DFT results

At the r2SCAN, quasi-harmonic to first order level, MgCoNi in Amm2 shows a direction-averaged linear expansion coefficient α_L(300 K) computed with the r2SCAN functional of 12.7 10⁻⁶/K, a linear thermal expansivity α averaged from 300 K to 1000 K using the r2SCAN meta-GGA of 13.7 10⁻⁶/K, a Grüneisen γ (300 K, r²SCAN) of 1.59 and a thermal pressure coefficient αK_T at 300 K calculated with r²SCAN of 4.70 MPa/K.
At the r2SCAN, quasi-harmonic to first order level, YNi₅B₂ in Immm shows a direction-averaged linear expansion coefficient α_L(300 K) computed with the r2SCAN functional of 10.19 10⁻⁶/K, a linear thermal expansivity α averaged from 300 K to 1000 K using the r2SCAN meta-GGA of 11.3 10⁻⁶/K, a Grüneisen γ (300 K, r²SCAN) of 1.77 and a thermal pressure coefficient αK_T at 300 K calculated with r²SCAN of 5.79 MPa/K.
At the r2SCAN, quasi-harmonic to first order level, Ni₂SbTe in P6̄m2 shows a direction-averaged linear expansion coefficient α_L(300 K) computed with the r2SCAN functional of 14.51 10⁻⁶/K, a linear thermal expansivity α averaged from 300 K to 1000 K using the r2SCAN meta-GGA of 15.1 10⁻⁶/K, a Grüneisen γ (300 K, r²SCAN) of 2.11 and a thermal pressure coefficient αK_T at 300 K calculated with r²SCAN of 4.80 MPa/K.
At the r2SCAN, quasi-harmonic to first order level, LaFe₂P₂ in I4/mmm shows a direction-averaged linear expansion coefficient α_L(300 K) computed with the r2SCAN functional of 11.1 10⁻⁶/K, a linear thermal expansivity α averaged from 300 K to 1000 K using the r2SCAN meta-GGA of 11.8 10⁻⁶/K, a Grüneisen γ (300 K, r²SCAN) of 1.364 and a thermal pressure coefficient αK_T at 300 K calculated with r²SCAN of 3.04 MPa/K.
At the r2SCAN, quasi-harmonic to first order level, Nb₅CuSn₃ in P6₃/mcm shows a direction-averaged linear expansion coefficient α_L(300 K) computed with the r2SCAN functional of 8.2 10⁻⁶/K, a linear thermal expansivity α averaged from 300 K to 1000 K using the r2SCAN meta-GGA of 8.6 10⁻⁶/K, a Grüneisen γ (300 K, r²SCAN) of 1.83 and a thermal pressure coefficient αK_T at 300 K calculated with r²SCAN of 3.97 MPa/K.
At the r2SCAN, quasi-harmonic to first order level, CaO₃ in Aea2 shows a direction-averaged linear expansion coefficient α_L(300 K) computed with the r2SCAN functional of 13.2 10⁻⁶/K, a linear thermal expansivity α averaged from 300 K to 1000 K using the r2SCAN meta-GGA of 14.9 10⁻⁶/K, a Grüneisen γ (300 K, r²SCAN) of 1.16 and a thermal pressure coefficient αK_T at 300 K calculated with r²SCAN of 3.02 MPa/K.
At the r2SCAN, quasi-harmonic to first order level, Sc5N4 in R-3m shows a direction-averaged linear expansion coefficient α_L(300 K) computed with the r2SCAN functional of 7.0 10⁻⁶/K, a linear thermal expansivity α averaged from 300 K to 1000 K using the r2SCAN meta-GGA of 8.2 10⁻⁶/K, a Grüneisen γ (300 K, r²SCAN) of 1.24 and a thermal pressure coefficient αK_T at 300 K calculated with r²SCAN of 3.11 MPa/K.
According to r2SCAN, quasi-harmonic to first order, Pd₅Al₆ in P3̄m1 has a direction-averaged linear expansion coefficient α_L(300 K) computed with the r2SCAN functional of 12.1 10⁻⁶/K, a linear thermal expansivity α averaged from 300 K to 1000 K using the r2SCAN meta-GGA of 12.8 10⁻⁶/K, a Grüneisen γ (300 K, r²SCAN) of 2.12 and a thermal pressure coefficient αK_T at 300 K calculated with r²SCAN of 5.41 MPa/K.